- Ag2Al3 (space group P-3m1), -1.5% uniaxial strain along [0001]: EAM (force field) strain energy 1.158 meV per atom, applied uniaxial stress (σ > 0 for tension) -1.319 GPa
- TaVSe5 (space group I4mm, no. 107), 4 GPa: GGA-PBEsol a-axis lattice constant 6.591 Å, lattice constant c 10.54 Å, density 4.548 g/cm³, ⟨d_NN⟩ 2.276 Å, shortest center-to-vertex distance in the Ta coordination polyhedron 2.304 Å, longest Ta–neighbour distance in the first coordination sphere 2.416 Å
- Pb2SnS3 (space group P-3m1, no. 164): PET-OMat-S (machine-learned potential) compression modulus 54 GPa
- RbW2O6 (space group Fd-3m, no. 227), -0.8% (001) biaxial strain: DFT-LDA (remark: doubtful: the average over energy may be far from the value at the Fermi level itself, and can even change the other way) DOS within ~0.4 eV of E_F 0.503 states/eV per atom
- RuNiGe2 (space group P2_1, no. 4), -0.8% (010) biaxial strain: GGA-PBEsol (remark: doubtful) DOS within ~0.2 eV of E_F 0.187 states/eV per atom
- Pb2SeS (space group P4/mmm, no. 123), under uniaxial strain of +2.4% in the [001] direction: GGA-PBE strain energy 5.269 meV per atom, applied uniaxial stress (σ > 0 for tension) 2.377 GPa
- SbSe3 (space group P4/mmm, no. 123), under +5.4% shear between [001] and [100]: GGA-PBEsol calculated E_g 0.00 eV
- Ge: GGA-PBE theoretical Vickers hardness (H_v, empirical model) 6.749 GPa, aggregate compressional wave velocity V_P 4.856 km/s, isotropic aggregate V_S 2.976 km/s, Debye temperature derived from elastic moduli 339.6 K [expt.: microindentation hardness 7.644 GPa, longitudinal speed of sound 5400 m/s, transverse speed of sound 3.1 km/s (293 K), Debye temperature 360 K (3-layer polytype, calorimetric, fitted where Cm = half of 3R)]